Task: estimate the r2SCAN result for ScPd2Ga on AlN(10-10).
Answer: energy per unit interface area 1.43 J/m^2

Q: What does r2SCAN with HSE06 band edges give for Os on BeTe(110) (remark: this method failed a lab check: a barrier's change between two contacts on one III–V crystal; this method failed a lab check: a barrier's change between two nitrides or other such compounds on Si or Ge)?
A: The Schottky barrier height for electrons is 1.46 eV and the Schottky barrier height for holes is 0.95 eV.

Q: What does r2SCAN give for the platinum ditelluride–gallium nitride (10$\bar{1}$0) interface?
A: The energy per unit interface area is 1.79 J/m^2.

Task: estimate the r2SCAN+rVV10 with HSE06 band edges result for a rubidium selenide (110) (Fm$\bar{3}$m)/bismuth indate (100) (Pna2$_{1}$) junction.
Answer: VBM of Rb$_{2}$Se relative to BiInO$_{3}$ 0.57 eV